First-principles data

## RbAgSe in F-43m
r²SCAN results
density: 4.814 g/cm^3
average nearest-neighbor distance: 3.125 Å
a: 7.216 Å
⟨dNN⟩ (Ag site, 4-fold coordination): 3.125 Å

## La2GaAlO6 in R-3
GGA-PBE results
remark: without LO-TO splitting
highest Γ-point phonon frequency: 697 cm⁻¹

## Rb2Cu2SeTe in P4mm
PET-OMAD-S (machine-learned potential) results
atomic volume: 26.1 Å3/atom

## RuIrGeSi in P4mm, +1% equibiaxial strain in (001)
GGA-PBEsol results
lowest q = 0 optical phonon frequency ν_opt (minus sign if imaginary): 55.34 cm⁻¹

## TiTaSiGe in Pmmm, +1% equibiaxial strain in (001)
GGA-PBE results
density of states N(E) averaged over approximately EF ± 0.2 eV: 0.494 states/eV per atom
E(ε) − E(0): 1.833 meV atom⁻¹
half-trace of the in-plane stress tensor (compression negative): 1.802 GPa

## Al3In in Pm-3m, -0.75% biaxial strain in the (111) plane
GGA-PBE results
a: 4.242 Å
density: 4.259 g/cm^3
average nearest-neighbor distance: 2.984 Å
shortest In–X distance (X in the first shell): 2.984 Å
longest In–neighbour distance in the first coordination sphere: 3.015 Å
out-of-plane strain normal to (111): 0.783 %

## LiNbO3 in P21/c, +3% uniaxial strain along [010], other dimensions held
GGA-PBEsol results
E(ε) − E(0): 4.738 meV atom⁻¹
tension-positive uniaxial stress: 4.713 GPa

## ordered Ba0.5Ca0.5F2 in P4/mmm
GGA-PBE results
density: 4.121 g/cm^3
average nearest-neighbor distance: 2.495 Å
a: 4.126 Å
lattice parameter c: 5.997 Å
⟨dNN⟩ (Ca site, 8-fold coordination): 2.466 Å

## Ti2SiGe in Pmmm, +2% biaxial strain in the (001) plane
DFT-LDA results
density of states N(E) averaged over approximately EF ± 0.2 eV: 0.559 states/eV per atom
half-trace of the in-plane stress tensor (compression negative): 3.878 GPa

## TiVCl6 in P-31m, +1.6% axial strain along [0001] at fixed cross-section
vdW-DF-cx results
magnetization M: 0.26 μ_B/atom

## ordered MoGe0.5Si1.5 in Amm2
MACE-MPA-0 (machine-learned potential) results
atomic volume: 14.0 Å3/atom

## zinc selenide
r2SCAN+D3(BJ) results
B0: 69 GPa
expt.: bulk modulus 62.4 GPa (zincblende)

## Pt7Au in Fm-3m, same cell size and shape as Pt7Cu
GGA-PBE results
average nearest-neighbor distance: 2.778 Å
⟨dNN⟩ (Au site, 12-fold coordination): 2.778 Å

## TaSi5C6 in P3m1, biaxially strained by -2.4% in the (11-20) plane, cell otherwise fixed
DFT-LDA results
density of states N(E) averaged over approximately EF ± 0.4 eV: 0.184 states/eV per atom

## K4BiAsO5 in Amm2
GGA-PBE results
density: 3.468 g/cm^3
average nearest-neighbor distance: 2.238 Å
a: 6.392 Å
b: 4.175 Å
lattice parameter c: 18.67 Å
⟨dNN⟩ (As site, 2-fold coordination): 1.751 Å

## ZrTa2WC4 in Cmmm
WC results
density of states N(E) averaged over approximately EF ± 0.2 eV: 0.297 states/eV per atom